Simulation summary

LAK on r2SCAN geometries predicts that an O atom (bonded to 3 Zn; 2.93 Å from the defect) at an O vacancy holding one H (charge +1; as H on metal; the missing O was bonded to 1 Ga and 3 Zn; nearest metals Zn at 1.7 Å, Zn at 1.8 Å, Zn at 2.6 Å, Ga at 3.2 Å and Ga at 3.2 Å) in amorphous Ga-Zn oxide (Ga:Zn = 1:1) (remark: such values missed their lab check; a learned potential made the glass; includes a lasting rearrangement of the glass) has a quadrupole coupling C_Q of ¹⁷O of 4.12 MHz.
LAK on r2SCAN geometries predicts that an O atom (bonded to 1 In, 2 Ga and 1 Zn; 3.79 Å from the defect) at an O vacancy (charge +2; the missing O was bonded to 2 In and 1 Ga; nearest metals Ga at 2.1 Å, In at 2.4 Å, In at 2.8 Å, Ga at 3.5 Å and In at 3.8 Å) in amorphous InGaZnO4 (cooled at 270 K/ps) (remark: such values missed their lab check; a learned potential made the glass; includes a lasting rearrangement of the glass) has a quadrupole coupling C_Q of ¹⁷O of -2.31 MHz.
LAK on r2SCAN geometries gives an O atom (bonded to 1 In, 1 Ga and 1 Zn; 1.54 Å from the defect) at interstitial H (charge -1; as a hydroxyl; nearest metals Zn at 2.4 Å, Zn at 2.5 Å, Zn at 2.5 Å, Ga at 2.7 Å and In at 2.8 Å) in amorphous InGaZnO_x (In/Ga/Zn molar ratio 5/1/6) (remark: such values missed their lab check; a learned potential made the glass; it may ionize in a larger cell; metals trap two of the electrons, and in HSE06 such forms are almost never as stable as charge +1; includes a lasting rearrangement of the glass) a quadrupole coupling C_Q of ¹⁷O of 2.91 MHz.
r²SCAN gives an O atom (bonded to 4 In at 2.15 to 2.35 Å) in amorphous In-Ga-Zn oxide (In:Ga:Zn = 2:1:2) (defect-free, quenched sample 3) (remark: such values missed their lab check; a learned potential made the glass) a quadrupole coupling C_Q of ¹⁷O of -3.12 MHz and a field-gradient asymmetry η of 0.53.
LAK on r2SCAN geometries predicts that an O atom (bonded to 1 In, 1 Ga and 2 Zn; 3.04 Å from the defect) at interstitial H (charge +1; as a hydroxyl; nearest metals Zn at 2.5 Å, Zn at 2.7 Å, In at 2.7 Å, Zn at 2.7 Å and Ga at 2.8 Å) in amorphous InGaZnO_x (In/Ga/Zn molar ratio 1/3/6) (remark: such values missed their lab check; a learned potential made the glass; includes a lasting rearrangement of the glass; the sign means little, as η is near 1) has a quadrupole coupling C_Q of ¹⁷O of -2.54 MHz.
LAK on r2SCAN geometries gives an O atom (bonded to 1 In and 3 Zn; 3.55 Å from the defect) at an O vacancy (charge 0; the missing O was bonded to 1 In and 3 Zn; nearest metals In at 1.9 Å, Zn at 2.0 Å, Zn at 2.5 Å, Zn at 2.6 Å and Zn at 3.3 Å) in amorphous In-Zn-O with In:Zn = 1:2 (remark: such values missed their lab check; a learned potential made the glass; the structure isn't a minimum in HSE06; includes a lasting rearrangement of the glass) a quadrupole coupling C_Q of ¹⁷O of -1.63 MHz.
r²SCAN predicts that an O atom (bonded to 1 Ga and 3 Zn at 1.88 to 2.08 Å) in amorphous InGaZnO_x (In/Ga/Zn molar ratio 1/2/1) (no defects, quench #1) (remark: such values missed their lab check; a learned potential made the glass) has a quadrupole coupling C_Q of ¹⁷O of -2.49 MHz and a field-gradient asymmetry η of 0.45.
r²SCAN gives an O atom (bonded to 3 In and 1 Zn; 3.68 Å from the defect) at an O vacancy holding one H (charge +1; as H on metal; the missing O was bonded to 2 In, 1 Ga and 1 Zn; nearest metals Ga at 2.0 Å, Zn at 2.2 Å, In at 2.4 Å, In at 2.6 Å and In at 2.8 Å) in amorphous InGaZnO_x (In/Ga/Zn molar ratio 4/1/1) (remark: such values missed their lab check; a learned potential made the glass) a quadrupole coupling C_Q of ¹⁷O of 1.14 MHz and a field-gradient asymmetry η of 0.82.
LAK on r2SCAN geometries predicts that an O atom (bonded to 2 Ga and 1 Zn; 2.97 Å from the defect) at an O vacancy holding one H (charge +1; as H on metal; the missing O was bonded to 2 Ga and 1 Zn; nearest metals Ga at 1.7 Å, Ga at 1.9 Å, Zn at 2.0 Å, In at 3.2 Å and Zn at 3.4 Å) in amorphous In-Ga-Zn oxide (In:Ga:Zn = 1:1:2) (remark: such values missed their lab check; a learned potential made the glass) has a quadrupole coupling C_Q of ¹⁷O of 4.42 MHz.
LAK on r2SCAN geometries gives an O atom (bonded to 2 In and 1 Ga; 2.87 Å from the defect) at an O vacancy holding two H (charge 0; as two H on metals; the missing O was bonded to 2 In and 1 Zn; nearest metals In at 2.1 Å, In at 2.1 Å, Zn at 2.2 Å, In at 3.2 Å and Zn at 3.2 Å) in amorphous InGaZnO_x (In/Ga/Zn molar ratio 5/1/3) (remark: such values missed their lab check; a learned potential made the glass; the sign means little, as η is near 1) a quadrupole coupling C_Q of ¹⁷O of 3.77 MHz.
HSE06 on r2SCAN geometries predicts that an O atom (bonded to 2 In and 2 Zn at 1.96 to 2.19 Å) in amorphous In-Zn-O with In:Zn = 1:3 (no defects, quench #3) (remark: such values missed their lab check; a learned potential made the glass) has a quadrupole coupling C_Q of ¹⁷O of -2.13 MHz.
LAK on r2SCAN geometries predicts that an O atom (bonded to 3 Ga; 2.74 Å from the defect) at an O vacancy holding one H (charge -1; as H on metal; the missing O was bonded to 1 In and 2 Ga; nearest metals Ga at 1.9 Å, In at 2.0 Å, Ga at 2.4 Å, Ga at 3.4 Å and Ga at 3.6 Å) in amorphous In-Ga oxide (In:Ga = 1:5) (remark: such values missed their lab check; a learned potential made the glass; metals trap two of the electrons, and in HSE06 such forms are almost never as stable as charge +1) has a quadrupole coupling C_Q of ¹⁷O of 6.11 MHz.